Calculated properties

We ran HSE06 on r2SCAN geometries on a metal with a share of the trapped electrons at an O vacancy (charge 0) in a-In-Zn-O (cation ratio In:Zn = 1:3) (remark: such values missed their lab check, which had only other elements; a learned potential made the glass; most sites may ionize in a larger cell; some sites include a lasting rearrangement of the glass) and found that its mean absolute ¹¹⁵In NQCC (C_Q) for the 5 sites with 5 O in the first coordination shell is 225 MHz. When the reaction O(surface) + 1/2 S2(g) → S(surface) + 1/2 O2(g) on initially bare rutile GeO2(110), after replacing 8.4 O per nm² by S (1.07 nm² cell) is calculated with rev-vdW-DF2//r2SCAN+rVV10 (remark: not checked against measurements; a rebuilt layer, which a real surface needn't reach; sensitive to the slab's thickness), the cumulative average reaction energy up to this coverage, starting from zero is 1.72 eV. When an O atom (neighbours Ga at 1.85 Å (which has 4 O), Ga at 1.86 Å (5 O), Zn at 1.91 Å (4 O)) in amorphous In-Ga-Zn oxide (In:Ga:Zn = 2:1:3) (defect-free, quenched sample 1, 1 eV broadening, energy scale calibrated to ZnO's measured peak) is calculated with r2SCAN with half a core hole (remark: not checked against measurements; a learned potential made the glass), the O K-edge σ_abs at peak 1 of 4 is 1.22 Mb, the absolute height of the 2nd of 4 peaks in the oxygen K-edge absorption spectrum is 0.91 Mb, the O K-edge absorption cross section at the 3rd of 4 peaks is 0.82 Mb and the O K-edge absorption cross section at the 4th of 4 peaks is 0.59 Mb. We ran DFT (r2SCAN) on In/Lu co-substituted wurtzite AlN with cation-site fractions of 8.33% In and 8.33% Lu (stress-free, one quasi-random Al40In4Lu4N48 cell, lowest unconstrained path found for polarization reversal in 48 formula units) (remark: not checked against measurements) and found that its switching barrier E_b is 83.3 meV per formula unit. We ran PBEsol on HSE06 geometries on a nearest-neighbor Be_Ga–H_i pair in β-gallium sesquioxide (charge +1, spin 1/2, on the Ga site with 4 O at a mean 1.84 Å, about C1 symmetry, nucleus: Ga with 4 O at 1.82 to 1.87 Å, 3.36 Å from the atom with the most spin) (remark: the isotropic part lacks core polarization) and found that its isotropic hyperfine parameter a(⁶⁹Ga) is -28.3 MHz and its axial hyperfine coupling constant b of ⁶⁹Ga (with A∥ = a + 2b) is 0.74 MHz. We ran PBEsol ΔSCF on r2SCAN+rVV10 geometries on a surface Hf atom (bonded to 3 O and 4 F, and to F of the adsorbate; 2.1 Å below the adsorbate-free surface's top heavy atom) beside intact adsorbed BF3 on fluorinated m-HfO2(-111) at a coverage of 18.3 F atoms nm⁻² (coverage 0.76 per nm²) (remark: its lab check passed, but had no case like this; the surface is metastable, as it has a lower form; a bond of the surface opens; less sure for a transition metal in a compound) and found that its Hf 4f7/2 relative binding energy (substrate line set to zero) is 1.05 eV. When a surface O atom (bonded to H and 2 La, and to Hf of the adsorbate; 0.1 Å above the adsorbate-free surface's top heavy atom) beside intact adsorbed HfCl4 on La2O3(0001) (hexagonal, hydroxylated, 10.0 OH/nm²) (coverage 0.83 per nm²) is calculated with r2SCAN on r2SCAN+rVV10 geometries (remark: one of several forms of this termination; the surface is metastable, as it has a lower form; a bond of the surface opens), the ground-state Bader charge of O is -1.36 e. When the aqueous cleavage of the Si-C bond of Si(OSiH3)(OH)2-CH3 (a cluster model of a low-k organosilicate) by H3PO4 (3 further explicit waters, etchant at 1 mol/L, direct path with no adduct) is calculated with LC-ωPBE-D3(BJ)/SMD//B3LYP-D4 (remark: this method missed its lab check; a lower path may exist), the Gibbs free energy barrier at 25 °C (largest rise from the reactants or any preceding minimum) is 179.0 kJ mol⁻¹ and the log10 k (Eyring, per bond, k in s⁻¹, 25 °C, 1 M etchant) is -18.6. When Pca2₁ HfO2 with Ba on 6.25% and Ta on 12.5% of the cation sites (stress-free, one quasi-random Hf26Ta4Ba2O64 cell, single domain, axis 1 the long one and 3 along the polarization as counted from fluorite) is calculated with DFT (LDA) (remark: not checked against measurements), the C11 is 371 GPa, the C22 is 366 GPa, the C33 is 352 GPa, the C23 is 131 GPa, the C13 is 121 GPa and the C12 is 154 GPa. We ran r2SCAN ΔSCF on an In atom (neighbours O at 2.15, 2.18, 2.19, 2.20, 2.22 and 2.41 Å; nearest metal In at 3.09 Å) in amorphous InGaZnO_x (In/Ga/Zn molar ratio 2/1/2) (defect-free, quenched sample 7) (remark: not checked against measurements; a learned potential made the glass) and found that its In 3d core-level binding energy shift relative to the In average in the defect-free film is 0.33 eV. When the etch step (*O)3SiF + HF(g) + H2O(g) → (*O)2SiF2 + *OH + H2O(g) (HF breaking the Si-O back bond, with H2O as the proton's relay; once the site has reacted with 1 HF) on bare α-quartz SiO2(0001), closed by siloxane bridges (1.44 nm² cell) is calculated with RPBE//r2SCAN+rVV10 (remark: r2SCAN+rVV10 missed its lab check on barriers), the E_act (adsorbed reactants → TS) is 0.83 eV, the transition-state energy minus the sum of the isolated reactant energies is 0.54 eV and the backward activation energy E_a,b (adsorbed products as reference) is 0.22 eV. When an In atom (with a share of the trapped electrons; neighbours O at 2.23, 2.33, 2.41 and 2.53 Å; nearest metal Ga at 3.05 Å; 3.9 Å from the defect) at interstitial H (charge -1; as a hydroxyl; nearest metals Ga at 2.3 Å, Ga at 2.5 Å, Ga at 2.5 Å, Ga at 2.6 Å and Ga at 2.7 Å) in amorphous InGaZnO_x (In/Ga/Zn molar ratio 1/4/1) is calculated with LAK ΔSCF on r2SCAN geometries (remark: not checked against measurements; a learned potential made the glass; it may ionize in a larger cell; metals trap two of the electrons, and in HSE06 such forms are almost never as stable as charge +1; without the cell's charged background, about 0.2 eV higher per unit of positive charge), the In 3d core-level binding energy shift relative to the In average in the defect-free film is -0.72 eV.